Computed values

The (110) surface of Hf3TaRh2 intermetallic in P4/mmm (6.9 Å film) was studied in r2SCAN, where its electronic DOS in a window of about ±0.2 eV centered on the Fermi energy equals 0.771 states/eV per atom.
The (11-20) surface of Ru3RhCo3 intermetallic in R3m (5.2 Å film) was studied in r2SCAN, where its electronic DOS in a window of about ±0.2 eV centered on the Fermi energy equals 1.202 states/eV per atom, its spin polarization near E_F equals 6.35 % and its largest on-site spin moment equals 2.092 Bohr magnetons.
Within r²SCAN+rVV10, the (101) surface of calcium nickel antimonide CaNi4Sb2 in I4/mcm (13.5 Å film) is found to have an electronic DOS in a window of about ±0.2 eV centered on the Fermi energy of 0.696 states/eV per atom.
The (010) surface of Ag5In2Sn2 intermetallic in P-1 (15.2 Å film) was studied in HSE06, where its electronic DOS in a window of about ±0.2 eV centered on the Fermi energy equals 0.324 states/eV per atom.
The (11-20) surface of FeCo6Pd intermetallic in P3m1 (5.0 Å film) was studied in HSE12 (remark: doubtful: the run may have ended in a false, metastable or unconverged electronic or spin state), where its electronic DOS in a window of about ±0.2 eV centered on the Fermi energy equals 0.141 states/eV per atom and its spin polarization near E_F equals 64.57 %.
A (100)-oriented slab of LaPdGaAl2 intermetallic (about 9 Å thick ({100} on the underlying tetragonal axes), with In for the outermost Al) was studied in PBEsol, where its electronic DOS in a window of about ±0.2 eV centered on the Fermi energy equals 0.724 states/eV per atom.
Within BEEF-vdW, SrNiCu2Ga4 intermetallic in R-3m is found to have an electronic DOS in a window of about ±0.2 eV centered on the Fermi energy of 0.356 states/eV per atom.
The (110) surface of magnesium rhodium cobalt silicide MgRhCoSi in F-43m (8.2 Å film) was studied in r2SCAN, where its electronic DOS in a window of about ±0.2 eV centered on the Fermi energy equals 0.614 states/eV per atom.
Within r2SCAN, the (11-20) surface of Ti (titanium) in R-3m (7.2 Å film) is found to have an electronic DOS in a window of about ±0.2 eV centered on the Fermi energy of 1.204 states/eV per atom.
A (110)-oriented slab of MoRu2Al intermetallic (about 8 Å thick, with Co for the outermost Ru) was studied in PBEsol, where its electronic DOS in a window of about ±0.2 eV centered on the Fermi energy equals 0.822 states/eV per atom, its spin polarization near E_F equals -20.94 % and its largest on-site spin moment equals 0.637 Bohr magnetons.
The (110) surface of CoB in I41/amd (6.2 Å film) was studied in r2SCAN, where its electronic DOS in a window of about ±0.2 eV centered on the Fermi energy equals 0.621 states/eV per atom.
Within r2SCAN, the (100) surface of SrPdAl3 intermetallic in I4mm (13.0 Å film) (remark: doubtful) is found to have an electronic DOS in a window of about ±0.2 eV centered on the Fermi energy of 0.475 states/eV per atom.
A (100)-oriented slab of Ru2Co3 intermetallic (about 11 Å thick ({211} on the underlying cubic axes)) was studied in HISS, where its electronic DOS in a window of about ±0.2 eV centered on the Fermi energy equals 0.306 states/eV per atom, its spin polarization near E_F equals -9.66 % and its largest on-site spin moment equals 2.137 Bohr magnetons.
MgZrRh intermetallic in P4/nmm was studied in r²SCAN+D3(BJ)-ATM, where its electronic DOS in a window of about ±0.2 eV centered on the Fermi energy equals 0.508 states/eV per atom.
The (101) surface of Z phase (NbCrN) (11.1 Å film) was studied in HISS, where its electronic DOS in a window of about ±0.2 eV centered on the Fermi energy equals 0.306 states/eV per atom.
Within r2SCAN, the (001) surface of chromium hafnium carbide Cr2Hf2C3 in C2/m (9.7 Å film) (remark: doubtful) is found to have an electronic DOS in a window of about ±0.2 eV centered on the Fermi energy of 0.297 states/eV per atom, a spin polarization near E_F of 25.31 % and a largest on-site spin moment of 2.255 Bohr magnetons.
Within PBEsol, the (0001) surface of Pt8Ag intermetallic in P-31m (20.4 Å film) is found to have an electronic DOS in a window of about ±0.2 eV centered on the Fermi energy of 1.551 states/eV per atom.
The (010) surface of yttrium chromium carbide Y2Cr2C3 in C2/m (5.0 Å film) was studied in rMS-RPBEl, where its electronic DOS in a window of about ±0.2 eV centered on the Fermi energy equals 0.421 states/eV per atom.
The (100) surface of Co3Ni intermetallic in Pmmn (11.9 Å film) was studied in optB88-vdW, where its electronic DOS in a window of about ±0.2 eV centered on the Fermi energy equals 0.869 states/eV per atom, its spin polarization near E_F equals -62.73 % and its largest on-site spin moment equals 1.684 Bohr magnetons.
Within HSE03, the (001) surface of TaSn intermetallic in P213 (10.8 Å film) is found to have an electronic DOS in a window of about ±0.2 eV centered on the Fermi energy of 0.387 states/eV per atom.
Within vdW-DF-C09, the (10-10) surface of Ru5Rh intermetallic in R32 (6.7 Å film) is found to have an electronic DOS in a window of about ±0.2 eV centered on the Fermi energy of 1.374 states/eV per atom.
The (100) surface of Ra2AuO3 in Immm (7.7 Å film) was studied in PBEsol, where its electronic DOS in a window of about ±0.2 eV centered on the Fermi energy equals 0.216 states/eV per atom.
Within r2SCAN, a (110)-oriented slab of ScIrGa2 intermetallic (about 8 Å thick (on the ordered crystal's own axes)) is found to have an electronic DOS in a window of about ±0.2 eV centered on the Fermi energy of 0.560 states/eV per atom.
The (100) surface of Au3In4Sn2 intermetallic in I-4m2 (4.6 Å film) was studied in r²SCAN+SOC, where its electronic DOS in a window of about ±0.2 eV centered on the Fermi energy equals 0.502 states/eV per atom.
Within PBEsol, the (0001) surface of gold gallium antimonide Au2Ga2Sb in P63/mmc (6.4 Å film) is found to have an electronic DOS in a window of about ±0.2 eV centered on the Fermi energy of 0.381 states/eV per atom.
Within vdW-DF3-opt2, the cesium sodium mercury fluoride CsNaHgF6 in P312 is found to have an electronic DOS in a window of about ±0.2 eV centered on the Fermi energy of 1.200 states/eV per atom.
The (100) surface of In6GaSn2 intermetallic in C2/m (6.2 Å film) was studied in PBEsol (remark: doubtful), where its electronic DOS in a window of about ±0.2 eV centered on the Fermi energy equals 0.417 states/eV per atom.
Within r2SCAN, the (110) surface of ScHfZn2 intermetallic in P4/mmm (6.9 Å film) is found to have an electronic DOS in a window of about ±0.2 eV centered on the Fermi energy of 1.051 states/eV per atom.
The (10-10) surface of Sc2Ir3Ga in P-3m1 (11.5 Å film) was studied in OFR2, where its electronic DOS in a window of about ±0.2 eV centered on the Fermi energy equals 0.496 states/eV per atom.
Within r²SCAN+D3(BJ), the (010) surface of BaPtBi3 intermetallic in Pmn21 (13.1 Å film) is found to have an electronic DOS in a window of about ±0.2 eV centered on the Fermi energy of 0.429 states/eV per atom.
Within PBEsol, the (10-11) surface of Co7Pt6 intermetallic in R-3m (8.1 Å film) is found to have an electronic DOS in a window of about ±0.2 eV centered on the Fermi energy of 1.131 states/eV per atom, a spin polarization near E_F of -73.85 % and a largest on-site spin moment of 2.016 Bohr magnetons.
Within r2SCAN, Au2InSn intermetallic in Pmmn is found to have an electronic DOS in a window of about ±0.2 eV centered on the Fermi energy of 0.317 states/eV per atom.